Task: estimate the HSE06 hybrid DFT result for monoclinic Zr-Ir-Ni compound ZrIrNi in P2_1/m, #11.
Answer: theoretical band gap 0.0 eV

Task: estimate the PET-OMat-S+D3(BJ) (machine-learned potential) result for the (010) surface plane of monoclinic magnesium cadmium selenide (MgCd4Se5) in Cm, #8 (6.4 Å thick film).
Answer: specific surface energy 0.5 J/m^2

Experimentally, undoped MgCu2SiS4 (orthorhombic, Pmn21) has a band gap of 3.2 eV.
Task: estimate the r2SCAN meta-GGA result for Ir substituting for Mg in MgCu2SiS4 in Pmn21 (1 in 4) (remark: doubtful).
Answer: theoretical widest gap in the density of states around EF 0.994 eV

Q: What does r2SCAN+D3(BJ)-ATM give for the (001) surface of VOF in P41212 (9.1 Å film)?
A: The IP is 3.9 eV.

Q: What does HSE06 hybrid DFT give for the (100) surface of Ag3AsS4 in Pmn21 (11.6 Å film)?
A: The theoretical band gap is 2.3 eV.

Task: estimate the DFT (PBEsol) result for the (101) surface plane of tetragonal Ti-Ni-Zn compound Ti4NiZn in P4/mmm, #123 (11.4 Å thick film).
Answer: specific surface energy 2.3 J/m^2

Task: estimate the PBEsol+DMFT result for a neutral Pt vacancy (V_Pt) (next to 12 Pt) in tetragonal Mo-Pt compound MoPt3 in P4/mmm, #123 (36-atom supercell).
Answer: largest screened d-shell local moment in the paramagnetic phase 0.168 Bohr magnetons and largest equal-time local magnetic moment of any d shell 1.778 Bohr magnetons

Task: estimate the r2SCAN meta-GGA result for the (110) surface plane of tetragonal Y-Sc-Cu compound Y4ScCu5 in P4/mmm, #123 (7.2 Å thick film).
Answer: theoretical band gap 0.0 eV

Q: What does r2SCAN meta-GGA give for the (010) surface of Cs2BaCd2Te4 in C2/m (7.1 Å film)?
A: The mean nearest-neighbor separation is 3.048 Å, the separation of the film's two opposite outermost atomic planes is 5.000 Å and the shortest interatomic distance d_min is 2.618 Å.

Task: estimate the DFT (PBEsol) result for triclinic copper silver lead telluride (CuAgPbTe3) in P1, #1.
Answer: cell volume per atom 31 Å³/atom

Task: estimate the DFT (PBEsol) result for a P substitutional on Se (P_Se) in orthorhombic Fe2OSe2Sr in Pmmn, #59 (substitution level 1/8) (remark: not the ground state; doubtful: the moment doesn't fit the electron count, so bands are partly filled on this k-mesh).
Answer: theoretical energy gap between occupied and unoccupied states 0.000 eV

Task: estimate the SevenNet-0 (machine-learned potential) result for monoclinic titanium chromium carbide (Ti2Cr2C3) in C2/m, #12.
Answer: formation energy -0.6 eV atom⁻¹

Q: What does DFT (PBEsol) give for a neutral Ta vacancy (V_Ta) in cubic Ta-W-Cr compound TaWCr4 in F-43m, #216 (24-atom supercell)?
A: The average DOS within approximately ±0.4 eV of the Fermi level is 0.956 states/eV per atom.

Task: estimate the AM05 result for a neutral interstitial C atom (C_i) in orthorhombic Ni-Cu-Sn compound NiCu11Sn4 in Pmm2, #25 (32-atom host supercell, chemical potentials taken from the elemental phases) (remark: doubtful: it includes the strain energy of another functional's geometry).
Answer: energy of formation 2.9 eV

Q: What does AM05 give for the (11-20) surface of NiAuIn2 in P-3m1 (6.2 Å film)?
A: The work function Φ is 4.0 eV.

Q: What does HSE06 hybrid DFT give for a neutral interstitial H atom (H_i) in hexagonal Fe-Ni compound FeNi2 in P-62m, #189 (in the iron-rich limit, using a cell of 27 atoms) (remark: doubtful: it includes the strain energy of another functional's geometry)?
A: The energy of formation is 0.1 eV.

Task: estimate the r2SCAN+D3(BJ)-ATM result for a S substitutional on N (S_N) (site 1 of 3) in trigonal In2NP in P3m1, #156 (substitution level 1/9).
Answer: theoretical energy gap between occupied and unoccupied states 0.000 eV

Q: What does r2SCAN meta-GGA give for cubic Y-Au-Ag-Al compound YAuAgAl in F-43m, #216?
A: The formation energy is -0.6 eV atom⁻¹.

Q: What does HSE06 hybrid DFT give for NbMn4P2 in P42/mnm?
A: The theoretical band gap is 0.0 eV.

Task: estimate the r2SCAN meta-GGA result for a Hf substitutional on Sc (Hf_Sc) in hexagonal Sc-Ga-Al compound ScGaAl in P-6m2, #187 (substitution level 1/12).
Answer: average DOS within approximately ±0.4 eV of the Fermi level 0.336 states/eV per atom

Q: What does MACE-MPA-0 (machine-learned potential) give for a neutral Bi-on-In antisite in MgIn2Bi in P4/mmm (32-atom cell, from the pure elements) (remark: doubtful: it relaxed to a cell whose proportions differ from the given one's by over 8%)?
A: The energy of formation is 0.2 eV.

Q: What does PET-MAD-S 1.6+D3(BJ) (machine-learned potential) give for BaSr3Pt4Te4 in C2/m?
A: The arithmetic mean of the Voigt and Reuss shear moduli is 29.30 GPa, the Young's modulus (Voigt–Reuss–Hill average) is 76.73 GPa, the maximum zone-centre vibrational frequency of the computational cell is 191.1 cm-1, the mixing energy relative to BaPtTe and SrPtTe in the P63/mmc structure is 4.802 meV/atom, the Voigt-Reuss-Hill Poisson ratio ν_VRH is 0.309 and the longitudinal wave velocity of the polycrystalline aggregate is 3.486 km/s.

Task: estimate the DFT (PBEsol) result for a Zn substitutional on Al (Zn_Al) (next to 6 Al, 4 Fe and 4 Ni) in tetragonal Fe-Ni-Al compound Fe2NiAl3 in P4/mmm, #123 (substitution level 1/12).
Answer: lattice constant a 2.861 Å, c lattice constant 8.455 Å, avg. dopant–NN distance (14 neighbors) 2.636 Å and volume change per atom 0.019 %

Q: What does HISS give for a Sn substitutional on Ga (Sn_Ga) in tetragonal Ca-Pt-Pd-Ga compound CaPtPdGa2 in I-4m2, #119 (substitution level 1/10)?
A: The average DOS within approximately ±0.4 eV of the Fermi level is 0.395 states/eV per atom.

Task: estimate the rev-vdW-DF2 result for Bi4Sb2SeTe8 in Cm (remark: doubtful: the gap is so narrow that the bands may be inverted).
Answer: conduction-band effective mass 0.09 m_e

Q: What does HSE06 hybrid DFT give for a Na substitutional on Pd (Na_Pd) (site 1 of 2) in D022 NbPd3 in I4/mmm, #139 (substitution level 1/27)?
A: The average DOS within approximately ±0.4 eV of the Fermi level is 0.370 states/eV per atom.

Task: estimate the r2SCAN meta-GGA result for the (110) surface of TiWMoAl in F-43m (8.8 Å film).
Answer: mean nearest-neighbor separation 2.631 Å, separation of the film's two opposite outermost atomic planes 6.912 Å and shortest interatomic distance d_min 2.544 Å

Task: estimate the r2SCAN meta-GGA result for a neutral S interstitial (S_i) in orthorhombic cesium cadmium sulfide (Cs2CdS2) in Ibam, #72 (50-atom host supercell, chemical potentials taken from the elemental phases).
Answer: energy of formation 0.2 eV

Task: estimate the r2SCAN meta-GGA result for a neutral P vacancy (V_P) (site 3 of 6) in monoclinic gallium aluminum phosphide (Ga2AlP3) in Cm, #8 (36-atom host supercell, chemical potentials taken from the elemental phases).
Answer: energy of formation 4.0 eV

Task: estimate the DFT (PBEsol) result for a Pb substitutional on Al (Pb_Al) in A15 AlMo3 (substitution level 1/8).
Answer: average DOS within approximately ±0.4 eV of the Fermi level 0.467 states/eV per atom

Task: estimate the r2SCAN meta-GGA result for a (001) film of Ni-Au compound NiAu (~14 Å thick, outermost Au replaced by Ag).
Answer: average DOS within approximately ±0.2 eV of the Fermi level 0.744 states/eV per atom, spin polarization ratio near the Fermi energy -54.95 % and largest on-site spin moment 0.717 Bohr magnetons

Task: estimate the MS1 result for a neutral S-on-W antisite (S_W) in trigonal MoS2Te2W in P-3m1, #164 (48-atom host supercell, chemical potentials taken from the elemental phases) (remark: doubtful: it includes the strain energy of another functional's geometry).
Answer: energy of formation 6.0 eV